Calculated properties

PdLiH (P4/mmm, no. 123) by BEEF-vdW => resistivity times mean free path, ρλ (along c) 15.26 10⁻¹⁶ Ω m²
SnNiAuPd (P3m1, no. 156) by HSE06 => density of states within about 0.2 eV of the Fermi level 0.348 states/eV per atom, mean Fermi velocity 6.293 10⁵ m/s
In2AgLiTe4 (I-4, no. 82) by PET-OMAD-S (machine-learned potential) => shear modulus (Hill average) 13.99 GPa, Young's modulus (Hill average) 36.76 GPa, elastic constant C11 44.61 GPa, elastic constant C12 26.59 GPa, elastic constant C13 26.98 GPa, elastic constant C33 46.23 GPa
Y3Ru2Cd (P4/mmm) by r2SCAN => formation energy -0.40 eV/atom